DFT results

r2SCAN+rVV10 gives the band of the antisymmetric deformation of CH3 bonded to Pt (mixed with the bend of CH bonded to two C and Pt; 6 modes per cell) at the reacting site after the step Pt(MeCp)Me3 → C9H15Pt* + H* (Pt(MeCp)Me3 dissociates at a C-H bond of the ring's methyl) on (2×2)-O/Ru(0001), 0.25 ML in hcp hollow sites (simulation cell of 1.0 nm²) (remark: such values missed their lab check in r2SCAN+rVV10; the product may have lower forms) an intensity-weighted harmonic frequency ΣI_iω_i/ΣI_i of 1452 cm-1 and a harmonic band position after H → D exchange of 1056 cm-1.
DD-RSH-CAM predicts that Si on Sb's site in BiSbTe3 in P2/m (an ordered alloy) (remark: an unsure finite-size correction; spin-orbit coupling matters here, and is left out; a charge may not be stable; this method missed its lab check) has a transition level (1+/1-) above E_v of 0.01 eV and a transition level (1+/1-) below E_c of 0.46 eV.
DFT (PBEsol) predicts that the band of the O-H stretch of OH bonded to Ga (one mode per cell) at the reacting site after the step O-H* + AlMe3 → O-AlMe2* + CH4 on a-InGaZnO4 surface at a coverage of 6.9 OH/nm² (simulation cell of 1.2 nm²) (remark: not checked against measurements; one small patch, and a learned potential made the glass; the product may have lower forms; rough, from few k-points) has a total in-plane IR intensity per cell (both components added) of 47 km/mol.
DFT (r2SCAN) predicts that (100) cleavage through a layer of substitutional S on Mo sites in Mo in Im-3m, No. 229 (sulfur sheet concentration 2.52/nm², equivalent to 1 in every 4 primitive planar cells, neutral supercell, split at an interlayer distance of 1.58 Å) (remark: not checked against measurements; r2SCAN probably overstates the clean faces' magnetism) has an energy per unit cross-sectional area to cleave into two relaxed surfaces of 5.57 J/m^2.
DFT (PBEsol) predicts that W60Si15C25 in amorphous form (quenched from the melt) (remark: a learned potential made the glass) has a N(E_F) of 0.48 states/(eV atom).
r2SCAN+rVV10 predicts that a gain peak (mostly the O-H stretch of hydrogen-bonded OH bonded to Al and Si) in the infrared difference spectrum (after less before, reacting groups only, field normal to the surface, 20 cm-1 line width) of the step Al-O-H* + HfCl4 → Al-O-HfCl3* + HCl (earlier: AlMe3 monomer binds at O-H and loses Me as CH4, then H2O replaces the grafted group's Me with OH, releasing CH4 (twice)) on α-cristobalite SiO2(101) with 4.9 single silanols per nm² (1.6 nm² cell) (remark: such values missed their lab check in r2SCAN+rVV10; the product may have lower forms) has a harm. freq. of 3128 cm-1.
r2SCAN+rVV10 predicts that GaN (wurtzite), Ca content 16.7% and Zr content 16.7% of cation sites ((0001) film, -2% biaxial strain, one Ga32Ca8Zr8N48 SQS, single-domain) (remark: not checked against measurements) has a stiffness coefficient C11 of 249 GPa, a stiffness coefficient C12 of 132 GPa, a stiffness coefficient C13 of 120 GPa, a stiffness coefficient C33 of 257 GPa and a stiffness coefficient C44 of 53 GPa.
PBEsol on r2SCAN geometries gives an interstitial Mg impurity in hydrogenated silicon carbonitride dielectric (amorphous SiCN:H, [H] = 21 at.%) (charge state 0, averaged over the lowest-energy site in each cell) (remark: not checked against measurements; the glass is a bond-switching model; the guest binds to a flaw of the glass in some cells; the glass settled further in some cells) a solution energy with bulk magnesium as the reference state of -1.05 eV and a solution energy relative to a free Mg atom of -2.76 eV.